Calculated properties

wurtzite-derived Zn2SbN3, (310) surface plane
functional: DFT-r2SCAN
surface energy γ: 1.57 J/m^2